When LiBiOSe (P4/nmm, #129) (ε_biax = -0.75% in the (001) plane) is calculated with MS1, the E_strained − E_unstrained is 1.157 meV atom⁻¹ and the avg. in-plane stress (+ = tension) is -1.194 GPa.

We ran MACE-MPA-0 (machine-learned potential) on Ca3AlO (Pm-3m) (-0.5% uniaxial strain along [110]) and found that its E_strained − E_unstrained is 0.141 meV atom⁻¹ and its uniaxial stress (tension positive) is -0.387 GPa.

When Ga₂AlN₃ (P3m1, #156) (uniaxial [0001] strain of +2%) is calculated with GGA-PBEsol, the E_strained − E_unstrained is 4.850 meV atom⁻¹ and the uniaxial stress (tension positive) is 7.406 GPa.

We ran LDA+U on W2CrSe4Te2 (P3m1) (-1.2% uniaxial strain along [0001]) (remark: not the ground state; doubtful) and found that its E_strained − E_unstrained is 0.457 meV atom⁻¹ and its uniaxial stress (tension positive) is -0.542 GPa.

We ran PET-OMat-S (machine-learned potential) on Sc3In2Al2N7 (R-3m) (+1% biaxial strain in the (0001) plane) and found that its E_strained − E_unstrained is 3.137 meV atom⁻¹ and its avg. in-plane stress (+ = tension) is 4.479 GPa.

We ran GGA-PBEsol on Sr₃SSe₂ (P3̄m1, #164) (uniaxial [11̄00] strain of -0.5%) and found that its E_strained − E_unstrained is 0.149 meV atom⁻¹ and its uniaxial stress (tension positive) is -0.333 GPa.

We ran MACE-MPA-0 (machine-learned potential) on Pt₂Au₃ (R3̄m, #166) (+2% equibiaxial strain in (0001), other strain components zero) and found that its E_strained − E_unstrained is 15.94 meV atom⁻¹ and its avg. in-plane stress (+ = tension) is 7.021 GPa.

We ran r²SCAN+D3(BJ) on Mo₂SSe₂Te (R3m, #160) (ε_biax = -2.4% in the (0001) plane) and found that its E_strained − E_unstrained is 17.25 meV atom⁻¹ and its avg. in-plane stress (+ = tension) is -5.737 GPa.

We ran DFT-LDA on CuPb2As3 (Cc) (+3% biaxial strain in the (010) plane) (remark: doubtful) and found that its E_strained − E_unstrained is 13.41 meV atom⁻¹.

When InAlSb2 (P3m1) (+4.5% biaxial strain in the (11-20) plane) is calculated with GGA-PBEsol, the E_strained − E_unstrained is 35.15 meV atom⁻¹ and the avg. in-plane stress (+ = tension) is 3.826 GPa.

We ran r2SCAN meta-GGA on Sr₃V₂O₈ (R3̄m, #166) (ε_biax = -3.6% in the (0001) plane) and found that its E_strained − E_unstrained is 17.44 meV atom⁻¹ and its avg. in-plane stress (+ = tension) is -5.884 GPa.

When SrCoO₆Br (P312, #149) (uniaxial [0001] strain of +1%) is calculated with r2SCAN meta-GGA, the E_strained − E_unstrained is 0.517 meV atom⁻¹ and the uniaxial stress (tension positive) is 1.326 GPa.

When YHf2N3 (P-3m1) (+2% uniaxial strain along [0001]) is calculated with SevenNet-0 (machine-learned potential), the E_strained − E_unstrained is 3.412 meV atom⁻¹ and the uniaxial stress (tension positive) is 4.451 GPa.

We ran DFT-LDA on MgZnO₂ (P4̄m2, #115) (ε_biax = -3% in the (001) plane) and found that its E_strained − E_unstrained is 6.518 meV atom⁻¹ and its avg. in-plane stress (+ = tension) is -3.210 GPa.

We ran rev-vdW-DF2 on Sn₂PtS₄Se₂ (C2/m, #12) (ε_biax = +1% in the (100) plane) and found that its E_strained − E_unstrained is 0.905 meV atom⁻¹ and its avg. in-plane stress (+ = tension) is 0.624 GPa.

We ran EAM (force field) on L12 Pt₃Ag (Pm3̄m, #221) (uniaxial [110] strain of -1%) and found that its E_strained − E_unstrained is 0.953 meV atom⁻¹ and its uniaxial stress (tension positive) is -2.064 GPa.

When CaPd₂AsP₃ (Imm2, #44) (ε_biax = +2.4% in the (001) plane) is calculated with HSE12, the E_strained − E_unstrained is 12.69 meV atom⁻¹ and the avg. in-plane stress (+ = tension) is 4.090 GPa.

We ran vdW-DF2 on SnGeSi₆ (Pm, #6) (shear strain of +2.25% between the [100] and [001] directions) and found that its E_strained − E_unstrained is 1.514 meV atom⁻¹ and its τ is 0.908 GPa.

We ran GGA-PBEsol on In₃Al₂As₃Sb₂ (R3m, #160) (ε_biax = -1.5% in the (101̄0) plane) and found that its E_strained − E_unstrained is 3.740 meV atom⁻¹ and its avg. in-plane stress (+ = tension) is -1.490 GPa.

When SnSiGe₂ (Pmm2, #25) (uniaxial [100] strain of -0.8%) is calculated with GGA-PBEsol, the E_strained − E_unstrained is 0.487 meV atom⁻¹ and the uniaxial stress (tension positive) is -0.824 GPa.

When BaAu₂O₄ (I4₁/a, #88) (uniaxial ε_[001] = +2.4%, ε⊥ = 0) is calculated with r²SCAN+D3(BJ)-ATM, the E_strained − E_unstrained is 6.474 meV atom⁻¹ and the uniaxial stress (tension positive) is 5.549 GPa.

We ran GGA-PBEsol on Hg₂Zn₃Se₄Te (R3m, #160) (+1% equibiaxial strain in (0001), other strain components zero) and found that its E_strained − E_unstrained is 1.960 meV atom⁻¹ and its avg. in-plane stress (+ = tension) is 1.183 GPa.

When AlSb (F4̄3m, #216) (shear strain of +0.75% between the [110] and [001] directions) is calculated with r2SCAN meta-GGA, the E_strained − E_unstrained is 0.213 meV atom⁻¹ and the τ is 0.310 GPa.

We ran GGA-PBEsol on MgCdO2 (R-3m) (+2% biaxial strain in the (0001) plane) and found that its E_strained − E_unstrained is 6.937 meV atom⁻¹ and its avg. in-plane stress (+ = tension) is 5.019 GPa.

When half-Heusler ScPtSb (F4̄3m, #216) (ε_biax = -1% in the (110) plane) is calculated with r2SCAN meta-GGA, the E_strained − E_unstrained is 3.181 meV atom⁻¹ and the avg. in-plane stress (+ = tension) is -2.384 GPa.

We ran PET-MAD-S 1.6 (machine-learned potential) on ScAlN2 (R3m) (+3% uniaxial strain along [0001], other dimensions held) and found that its E_strained − E_unstrained is 11.68 meV atom⁻¹ and its uniaxial stress (tension positive) is 9.938 GPa.

We ran r²SCAN+rVV10 on CaN₂Cl₂ (C2/m, #12) (ε_biax = +1.6% in the (001) plane) and found that its E_strained − E_unstrained is 1.471 meV atom⁻¹ and its avg. in-plane stress (+ = tension) is 0.563 GPa.

When CsCoS₂ (Immm, #71) (uniaxial ε_[001] = -3.6%, ε⊥ = 0) is calculated with MACE-MPA-0 (machine-learned potential) (remark: doubtful: it relaxed to a cell whose proportions differ from the given one's by over 8%), the E_strained − E_unstrained is 2.146 meV atom⁻¹ and the uniaxial stress (tension positive) is -0.677 GPa.

We ran r2SCAN meta-GGA on SrThBr6 (R-3) (-1% biaxial strain in the (0001) plane) and found that its E_strained − E_unstrained is 0.433 meV atom⁻¹ and its avg. in-plane stress (+ = tension) is -0.188 GPa.

We ran GGA-PBEsol on Cs₃RbTe₂ (P4̄m2, #115) (+1.5% equibiaxial strain in (001), other strain components zero) and found that its E_strained − E_unstrained is 2.007 meV atom⁻¹ and its avg. in-plane stress (+ = tension) is 0.378 GPa.

We ran PET-MAD-S 1.6 (machine-learned potential) on HfGe2 (Cmcm) (+0.75% biaxial strain in the (001) plane) and found that its E_strained − E_unstrained is 1.079 meV atom⁻¹ and its avg. in-plane stress (+ = tension) is 1.309 GPa.

We ran SevenNet-0 (machine-learned potential) on ScIn2N3 (P-3m1) (-2.25% biaxial strain in the (0001) plane) and found that its E_strained − E_unstrained is 13.69 meV atom⁻¹ and its avg. in-plane stress (+ = tension) is -7.961 GPa.